AuInS2 [I-42m, no. 121] | r2SCAN+rVV10 | mean Bader charge (Au): 0.03 e | mean Bader charge (In): 1.32 e | mean Bader charge (S): -0.68 e
Rb2CdThS4 [P2/m] | r2SCAN+rVV10 | mean Bader charge (Rb): 0.80 e | mean Bader charge (Cd): 1.01 e | mean Bader charge (Th): 2.38 e | mean Bader charge (S): -1.25 e
YScZr2N4 [Imma] | r²SCAN | mean Bader charge (Y): 1.83 e | mean Bader charge (Sc): 1.78 e | mean Bader charge (Zr): 2.10 e | mean Bader charge (N): -1.95 e
In5GaBi2 [Pbam, no. 55] | r2SCAN+rVV10 | mean Bader charge (In): 0.08 e | mean Bader charge (Ga): -0.06 e | mean Bader charge (Bi): -0.17 e
C6H8FeN8O2S2 [C2/c, no. 15] | r2SCAN+rVV10 | mean Bader charge (Fe): 1.55 e | mean Bader charge (C): 0.89 e | mean Bader charge (O): -1.25 e | mean Bader charge (N): -1.00 e | mean Bader charge (H): 0.41 e | mean Bader charge (S): 0.14 e
C10H10BrNS [P-1, no. 2] | r2SCAN+rVV10 | mean Bader charge (C): 0.05 e | mean Bader charge (H): 0.10 e | mean Bader charge (N): -1.33 e | mean Bader charge (S): 0.50 e | mean Bader charge (Br): -0.75 e
Hf4Rh7Sn6 [Im-3m, no. 229] | r²SCAN | mean Bader charge (Hf): 1.69 e | mean Bader charge (Rh): -0.98 e | mean Bader charge (Sn): 0.02 e
Y2CoInC [P4/mmm, no. 123] | r²SCAN | mean Bader charge (Y): 1.63 e | mean Bader charge (Co): -0.06 e | mean Bader charge (In): -1.49 e | mean Bader charge (C): -1.73 e
Ca2Cu4AlSi3 [P-4m2, no. 115] | r²SCAN | mean Bader charge (Ca): 1.38 e | mean Bader charge (Cu): -0.72 e | mean Bader charge (Al): 1.48 e | mean Bader charge (Si): -0.45 e
BaMgCu2Si2 [P-3m1, no. 164] | r²SCAN | mean Bader charge (Ba): 1.19 e | mean Bader charge (Mg): 1.62 e | mean Bader charge (Cu): -0.58 e | mean Bader charge (Si): -0.82 e
Mg2MnTe3 [Cc, no. 9] | r2SCAN+rVV10 | mean Bader charge (Mg): 1.60 e | mean Bader charge (Mn): 0.99 e | mean Bader charge (Te): -1.40 e
MgRh6Bi4 [P-6m2, no. 187] | r²SCAN | mean Bader charge (Mg): 1.54 e | mean Bader charge (Rh): -0.44 e | mean Bader charge (Bi): 0.28 e
Ca2CuHfSe5 [Cmc2_1, no. 36] | r²SCAN | mean Bader charge (Ca): 1.52 e | mean Bader charge (Cu): 0.40 e | mean Bader charge (Hf): 2.09 e | mean Bader charge (Se): -1.11 e
Ti6Nb2Pd [P-1, no. 2] | r²SCAN | mean Bader charge (Ti): 0.62 e | mean Bader charge (Nb): -0.94 e | mean Bader charge (Pd): -1.85 e
Ru5GaAl6 [Immm, no. 71] | r²SCAN | mean Bader charge (Ru): -2.34 e | mean Bader charge (Ga): -0.32 e | mean Bader charge (Al): 2.01 e
CsMgCoH6 [P312, no. 149] | r²SCAN | mean Bader charge (Cs): 0.83 e | mean Bader charge (Mg): 1.67 e | mean Bader charge (Co): 0.41 e | mean Bader charge (H): -0.48 e
ScNiGe2 [Immm] | r²SCAN | mean Bader charge (Sc): 1.57 e | mean Bader charge (Ni): -0.63 e | mean Bader charge (Ge): -0.47 e
Sr2ScHO3 [P4/nmm, no. 129] | r²SCAN | mean Bader charge (Sr): 1.57 e | mean Bader charge (Sc): 2.00 e | mean Bader charge (O): -1.46 e | mean Bader charge (H): -0.77 e
RbNa2LaCl6 [R3] | r2SCAN+rVV10 | mean Bader charge (Rb): 0.88 e | mean Bader charge (Na): 0.88 e | mean Bader charge (La): 2.12 e | mean Bader charge (Cl): -0.79 e
NaIn(BF4)2 [P-3, no. 147] | r²SCAN | mean Bader charge (Na): 0.92 e | mean Bader charge (In): 0.98 e | mean Bader charge (B): 2.52 e | mean Bader charge (F): -0.87 e
TaMoSi [P-62m, no. 189] | r²SCAN | mean Bader charge (Ta): 1.09 e | mean Bader charge (Mo): -0.11 e | mean Bader charge (Si): -0.99 e
Bi2NiSbO8 [Cmmm, no. 65] | r2SCAN+U | mean Bader charge (Bi): 2.46 e | mean Bader charge (Ni): 1.40 e | mean Bader charge (Sb): 3.03 e | mean Bader charge (O): -1.17 e
Ni2ZnGa [P4/mmm, no. 123] | r²SCAN | mean Bader charge (Ni): -0.28 e | mean Bader charge (Zn): 0.26 e | mean Bader charge (Ga): 0.30 e
NiZr2Se4 [C2/m, no. 12] | r²SCAN | mean Bader charge (Ni): 0.49 e | mean Bader charge (Zr): 1.85 e | mean Bader charge (Se): -1.05 e
Pb7V4O8F18 [P2_1/c, no. 14] | r²SCAN | mean Bader charge (Pb): 1.64 e | mean Bader charge (V): 2.38 e | mean Bader charge (O): -0.92 e | mean Bader charge (F): -0.76 e
BaSrRh2Ge2 [P4mm] | r2SCAN+rVV10 | mean Bader charge (Ba): 1.05 e | mean Bader charge (Sr): 1.14 e | mean Bader charge (Rh): -0.61 e | mean Bader charge (Ge): -0.48 e
Sr2Mg3Au6 [R-3c, no. 167] | r²SCAN | mean Bader charge (Sr): 1.46 e | mean Bader charge (Mg): 1.52 e | mean Bader charge (Au): -1.24 e
Tm(SeO3)F [P2_1/c, no. 14] | r²SCAN | mean Bader charge (Tm): 2.32 e | mean Bader charge (Se): 2.12 e | mean Bader charge (O): -1.21 e | mean Bader charge (F): -0.80 e
Cs2TlNpCl6 [Pmmn, no. 59] | r2SCAN+U | mean Bader charge (Cs): 0.90 e | mean Bader charge (Tl): 0.77 e | mean Bader charge (Np): 2.09 e | mean Bader charge (Cl): -0.78 e
La2CuAu3 [Fmmm, no. 69] | r²SCAN | mean Bader charge (La): 1.63 e | mean Bader charge (Cu): -0.26 e | mean Bader charge (Au): -1.00 e
BaFeMo2O8 [C2/m, no. 12] | r2SCAN+U | mean Bader charge (Ba): 1.68 e | mean Bader charge (Fe): 1.61 e | mean Bader charge (Mo): 2.74 e | mean Bader charge (O): -1.10 e
MgHgTe2 [P-4m2, no. 115] | r2SCAN+rVV10 | mean Bader charge (Mg): 1.60 e | mean Bader charge (Hg): 0.19 e | mean Bader charge (Te): -0.90 e